{"compound": "PbAs2O6", "space_group": "P-31m", "method": "hybrid DFT (HSE06)", "formation energy [eV per atom]": -1.28}
{"compound": "Ti3InN2", "space_group": "P6_3/mmc, hexagonal", "method": "DFT (r2SCAN)", "volume [Å³ per atom]": 12.7}
{"compound": "Ca2BiVO6", "space_group": "Cmc21", "method": "derived from HSE06, and from the study of self-trapping (r2SCAN, with the carrier's self-interaction removed), with any spin-orbit correction", "calculated band gap, with any spin-orbit shift, less the depth of the self-trapped electron's level [eV]": 2.08}
{"compound": "MoSiSb", "space_group": "P4/nmm, tetragonal", "method": "DFT (r2SCAN)", "volume [Å³ per atom]": 17.5}
{"compound": "Hg2Pd5Pa", "space_group": "P4/mmm, tetragonal", "method": "DFT (r2SCAN)", "density [g/cm³]": 13.73, "energy above competing phases [meV/atom]": 30, "cohesive energy [eV/atom]": 3.98, "states at Fermi level [per eV per atom]": 0.70}
{"compound": "K3SbS3", "space_group": "P2_13, cubic", "method": "hybrid DFT (HSE06)", "calculated least direct gap [eV]": 3.65, "calculated band gap with spin-orbit coupling [eV]": 3.51}
{"compound": "Hf2W3Al", "space_group": "P63/mmc", "system": "(20-23) surface", "method": "DFT (r2SCAN)", "surface energy [J/m²]": 2.84}
{"compound": "Al2S3", "space_group": "R3m, rhombohedral", "method": "vdW-DF3-opt2", "barrier to sliding [meV/Å²]": 2.04, "barrier to sliding, at the harder gap if there are two [meV/Å²]": 2.04}
{"compound": "TaNiYCaO6", "space_group": "Pc, monoclinic", "method": "r2SCAN+U", "calculated band gap [eV]": 4.03}
{"compound": "Ta7N9", "space_group": "P321", "system": "(10-12) surface", "method": "DFT (r2SCAN)", "work function [eV]": 3.96}
{"compound": "NiAs-type AlAs", "space_group": "P63/mmc", "system": "(11-22) surface", "method": "DFT (r2SCAN)", "adsorption energy of Cl by r2SCAN [eV]": -1.41}
{"compound": "Al7Ir4Ru8Cs2Ge3Si2", "space_group": "I4/mmm, tetragonal", "method": "r2SCAN+rVV10", "shear modulus [GPa]": 52, "Young's modulus [GPa]": 125}